| Formula | Space group | Theory | Result |
|---|---|---|---|
| C5H6N3Br | P-1 | HSE06 | calculated VBM–CBM gap 3.75 eV |
| CaPdAuBi | No. 216 | r2SCAN | Ca 3d partial density of states at the Fermi level per eV per Ca atom 0.32; Pd 4d partial density of states at the Fermi level per eV per Pd atom 0.17; Au 5d partial density of states at the Fermi level per eV per Au atom 0.068; Bi 6s partial density of states at the Fermi level per eV per Bi atom 0.021; Bi 6p partial density of states at the Fermi level per eV per Bi atom 0.41 |
| La₅CTe₄ | No. 79 | r2SCAN+rVV10 | Im ε_inter at ħω = 3 eV 5.0; Im ε_inter at ħω = 5 eV 9.5 |
| Nd3Te4 | I-43d | r2SCAN+rVV10 | Im ε_inter at ħω = 0.5 eV 11; Im ε_inter at ħω = 0.75 eV 5.0; Im ε_inter at ħω = 1 eV 9.0; Im ε_inter at ħω = 1.25 eV 2.9; Im ε_inter at ħω = 1.5 eV 3.7; Im ε_inter at ħω = 2 eV 2.9 |